Computed values

- H<sub>2</sub>SO<sub>4</sub>-assisted hydrolysis of the Si–O bond in the SiO<sub>2</sub> cluster model Si(OSiH<sub>3</sub>)(OH)<sub>2</sub>-OSiH<sub>3</sub> in aqueous solution, 1 M pre-complexed etchant, +3 explicit H2O, associative route: PBE0-D3(BJ)/SMD//B3LYP-D4 (remark: this method missed its lab check) Gibbs energy of the reactant complex relative to the separated reactants (25 °C) 14.8 kJ/mol, Gibbs energy of the first transition state relative to the separated reactants (Si-O forms, 25 °C) 72.6 kJ/mol, Gibbs energy of the first intermediate relative to the separated reactants (adduct, 25 °C) 66.9 kJ/mol, Gibbs energy of the second transition state relative to the separated reactants (2 H transfers, 25 °C) 72.4 kJ/mol, Gibbs energy of the second intermediate relative to the separated reactants (adduct, 25 °C) 72.4 kJ/mol, Gibbs energy of the third transition state relative to the separated reactants (Si-O breaks and H transfer, 25 °C) 73.8 kJ/mol
- diffusion of the pair of substitutional Al and a vacancy on Ti sites along the Σ13 (510)[001] symmetric tilt grain boundary in rock-salt TiN: DFT (PBEsol) (remark: not checked against measurements) segregation energy from the same defect in bulk TiN (negative if bound) -0.51 eV
- a-SiO<sub>2</sub> with an OH site density of 4.1 sites/nm², reaction Ru(PhEt)(Et-chd) → Ru(PhEt)* + Et-chd (Ru(PhEt)(Et-chd) = (1-ethyl-1,4-cyclohexadiene)(ethylbenzene)ruthenium) at a full inhibitor layer of (dimethylamino)trimethylsilane (bound by SiMe3(NMe2) + H* → SiC3H9* + C2H7N; 2.8 per nm²), less one molecule per cell,, surface cell area 1.45 nm²: rev-vdW-DF2//r²SCAN+rVV10 (remark: not checked against measurements; from a constrained structure, not a true saddle; one patch of a glass that a learned potential made; the constraint may raise the top; the slab has a lower form; the top is only rough) transition-state energy (relative to the separated reactants) 2.61 eV, activation barrier (from the adsorbed state) 3.39 eV, shift of the transition-state energy by the inhibitor (inhibited less uninhibited surface, each at its best site) 2.20 eV
- protonolysis reaction Pt(CH<sub>2</sub>CHCH<sub>2</sub>)<sub>2</sub>(g) + CH<sub>3</sub>OH(g) → Pt(CH<sub>2</sub>CHCH<sub>2</sub>)(CH<sub>3</sub>O)(g) + CH<sub>3</sub>CHCH<sub>2</sub>(g): ωB97M-V//ωB97X-D3(BJ) (remark: this method missed its lab check on transition metals' reaction enthalpies) reaction enthalpy at 298 K 74.0 kJ/mol, Gibbs energy of reaction at 100 °C and 1 bar 58.3 kJ/mol, Gibbs energy of reaction at 200 °C and 1 bar 55.0 kJ/mol, Gibbs energy of reaction at 300 °C and 1 bar 51.9 kJ/mol, Gibbs energy of reaction at 400 °C and 1 bar 49.0 kJ/mol